Calculated properties

## Co3Rh2Pt2 (C2/m)
DFT-r2SCAN results
nearest neighbours (Co–Pt): 2.54 Å
nearest neighbours (Co–Rh): 2.60 Å

## Fr₃RbS₂ (P-4m2)
r2SCAN+SOC results
valence spin splitting: 2 meV
valence spin splitting coefficient α: 0.07 eV Å
conduction spin splitting: 0.00 meV

## K₃GaF₆ (R-3)
r2SCAN+SOC results
r2SCAN gap with the coupling: 7.07 eV

## La₄RuPt (C2/c)
DFT-r2SCAN results
resistivity times mean free path along worst axis: 31.8 ×10⁻¹⁶ Ω m²

## C12H9BrCl3NO (P-1)
r2SCAN+rVV10 results
volume: 12.4 Å³ per atom

## Fe₂BeP (Fm-3m)
DFT-r2SCAN results
unscreened plasma energy of free electrons: 5.75 eV
lowest plasmon: 4.43 eV
width of clear window above plasmon: 0.00 eV
sunlight absorbed by an opaque piece: 45 %
daylight through a 10 nm film: 19 %
mean interband ε2 from 800 to 2500 nm: 7.8

## Sc₃Pt₂Ga (P4/mmm)
DFT-r2SCAN results
formation energy: -1.10 eV per atom

## Ag₂CuSiS₄ (I-4)
DFT-r2SCAN results
states at the Fermi level: 0.65 per eV per atom

## V₄Ga₂N (I4₁/amd)
DFT-r2SCAN results
states at the Fermi level per eV per atom of its element (V 3d): 0.67
states at the Fermi level per eV per atom of its element (Ga 4s): 0.018
states at the Fermi level per eV per atom of its element (Ga 4p): 0.11
states at the Fermi level per eV per atom of its element (N 2p): 0.058

## C10H14CrN2NaO8 (C2/c)
r2SCAN+rVV10 results
mean Bader charge (Na): 0.91 e
mean Bader charge (Cr): 1.83 e
mean Bader charge (C): 0.84 e
mean Bader charge (O): -1.26 e
mean Bader charge (N): -1.11 e
mean Bader charge (H): 0.08 e

## AgGaAl₅ (P4/mmm)
DFT-r2SCAN results
absorption of a small sphere in water (400 to 700 nm): 5.2 μm²/μm³
absorption of a small sphere in water (700 to 1350 nm): 1.6 μm²/μm³

## ScPd₅Cu₂ (Pbam)
DFT-r2SCAN results
formation energy: -0.43 eV per atom

## Sr₂Pt₄Al₃ (Cmce)
DFT-r2SCAN results
interband ε2 (3 eV): 9.7
interband ε2 (5 eV): 5.4

## NpV₂PoO₈ (Cm)
r2SCAN+U results
density: 6.52 g/cm³

## Y4RuIr3 (P4/mmm)
DFT-r2SCAN results
states at Fermi level with spin-orbit coupling: 0.34 per eV per atom
cohesive energy with spin-orbit coupling: 5.91 eV/atom

## Mg₅Au₄Sn (P4/mmm)
DFT-r2SCAN results
interband ε2 (0.5 eV): 119
interband ε2 (0.75 eV): 59
interband ε2 (1 eV): 34
interband ε2 (1.25 eV): 28
interband ε2 (1.5 eV): 22
interband ε2 (2 eV): 10

## PrMgSn (Pnma)
DFT-r2SCAN results
plasma frequency: 2.42 eV
rms Fermi velocity: 3.73 ×10⁵ m/s
resistivity times mean free path: 34.6 ×10⁻¹⁶ Ω m²
lowest plasma frequency: 2.08 eV
highest plasma frequency: 2.63 eV
resistivity times mean free path along best axis: 31.8 ×10⁻¹⁶ Ω m²

## Y₂ZnGa₂ (P4/mbm)
DFT-r2SCAN results
field gradient Vzz (Ga): -10.3 ×10²¹ V/m²
field gradient's asymmetry (Ga): 0.41
quadrupole coupling size (Ga): 42.6 MHz
highest NQR line (Ga): 21.9 MHz

## Sb₅Se (Imm2)
r2SCAN+rVV10 results
resistivity times mean free path along worst axis: 67.3 ×10⁻¹⁶ Ω m²

## NaAgRhF₆ (P4₂nm)
DFT-r2SCAN results
mean Bader charge (Na): 0.91 e
mean Bader charge (Ag): 1.04 e
mean Bader charge (Rh): 1.90 e
mean Bader charge (F): -0.64 e

## SrCd₂P₂ (P-3m1)
DFT-r2SCAN results
mean Bader charge (Sr): 1.46 e
mean Bader charge (Cd): 0.56 e
mean Bader charge (P): -1.29 e

## Y₈RuGa₂ (C2/m), ruthenium-99 Mössbauer spectra
DFT-r2SCAN results
isomer shift against Ru metal (Ru): 0.19 mm/s
quadrupole coupling (Ru): -0.07 mm/s
field gradient Vzz (Ru): -0.96 ×10²¹ V/m²
field gradient's asymmetry (Ru): 0.50

## PbBiO₂I (I4mm)
DFT-r2SCAN results
electron density of states mass: 0.48 m_e
effective density of conduction states at 300 K: 8.5e+18 per cm³
distance to the next conduction band: 2.05 eV
hole mass: 1.4 m_e
hole density of states mass: 8.1 m_e
effective density of valence states at 300 K: 5.7e+20 per cm³

## Ca3MgRh (C2/m)
DFT-r2SCAN results
elastic constant (C11): 48.7 GPa
elastic constant (C12): 12.9 GPa
elastic constant (C13): 23.1 GPa
elastic constant (C22): 55.4 GPa
elastic constant (C23): 29.3 GPa
elastic constant (C33): 41.8 GPa

## MgAl8 (I4/mmm)
DFT-r2SCAN results
states at the Fermi level: 0.35 per eV per atom

## LaMg15 (P-6m2)
DFT-r2SCAN results
reflectance (450 nm): 84 %
reflectance (550 nm): 83 %
reflectance (633 nm): 83 %
reflectance (650 nm): 83 %

## TlSrSeI (R3m)
r2SCAN+rVV10 results
nearest neighbours (Sr–Se): 3.05 Å
nearest neighbours (Tl–Se): 3.18 Å
nearest neighbours (Sr–I): 3.33 Å

## Na₂Mn₂CrO₆ (C2)
r2SCAN+U results
hole mass (along a): 9.3 m_e
hole mass (along b): 17 m_e
hole mass (normal to the ab plane): 49 m_e

## Tl₃LaCe₂Se₆ (C2/m)
DFT-HSE06 results
calculated least direct gap: 2.56 eV

## YNiBC (P4/nmm)
DFT-r2SCAN results
mean Bader charge (Y): 1.88 e
mean Bader charge (Ni): -0.14 e
mean Bader charge (B): 0.51 e
mean Bader charge (C): -2.25 e

## Bi₃InSn₂Se₈ (C2/m)
r2SCAN+rVV10 results
bulk over shear modulus: 1.80
longitudinal sound speed: 3.05 km/s
transverse sound speed: 1.72 km/s
mean sound speed: 1.92 km/s
Debye temperature: 187 K
minimum lattice thermal conductivity: 0.39 W/(m K)

## Ba₂CaB₁₈ (P4/mmm)
DFT-r2SCAN results
remark: metallic, and in good metals electrons carry most of the heat
bulk over shear modulus: 1.26
longitudinal sound speed: 9.14 km/s
transverse sound speed: 5.67 km/s
mean sound speed: 6.25 km/s
Debye temperature: 842 K
minimum lattice thermal conductivity: 2.3 W/(m K)